Computed values

We ran HSE06-D3(BJ)//r²SCAN+rVV10 on the reaction O-H* + Mo(NMe2)4 → O-Mo(NMe2)3* + HNMe2 (Mo(NMe2)4 = tetrakis(dimethylamido)molybdenum) at a full inhibitor layer of (dimethylamino)trimethylsilane (bound by SiMe3(NMe2) + H* → SiC3H9* + C2H7N; 2.8 per nm²), less one molecule per cell, on amorphous SiO2 with 4.1 OH per nm² (1.45 nm² cell) (remark: not checked against measurements; one patch of a glass that a learned potential made; the slab has a lower form) and found that its reaction energy (from the separated reactants to the separated products) is -0.24 eV. When the reaction Mo(CH2CHCHCH2)(CH2CHCHCH)* → Mo(CH2CHCHCH2)* + CH2CHCHCH* on Mo(110) is calculated with RPBE//rev-vdW-DF2 (remark: this method puts whole depositions too far uphill), the reaction energy (each species adsorbed separately) is -0.11 eV. When CH3CH2CH2C(a) → CH3CH2CHC(a) + H(a) on the Ni(111) facet is calculated with r²SCAN+rVV10//rev-vdW-DF2 (remark: not checked against measurements), the reaction energy (each species adsorbed separately) is -0.03 eV. We ran r²SCAN+rVV10//rev-vdW-DF2 on the reaction AlCl2F* → AlClF* + Cl* on Al/Co-terminated CoAl(110) (remark: this method puts whole depositions too far uphill; the slab's lower magnetic state isn't used) and found that its reaction energy (each species adsorbed separately) is -0.39 eV.